Simulation summary

ωB97M-V//r2SCAN+rVV10 predicts that GaMe3 adsorbed on β-Si3N4(0001) with 6.0 Cl and 6.0 NH per nm² (molecular adsorption, coverage 0.67 nm⁻²) (remark: not checked against measurements; at best metastable, as a reacted form is lower in r2SCAN+rVV10) has an adsorption energy (negative if bound) of -0.42 eV. HSE06 hybrid DFT gives an indium-on-magnesium substitution (InMg) in ordered Mg$_{0.5}$Zn$_{0.5}$Se [P$\bar{4}$m2] (ordered phase of the alloy) (remark: a lower state may be missing; a further charge may be stable; this method missed its lab check) a highest stable charge of 1 e and a lowest stable charge of 0.00 e.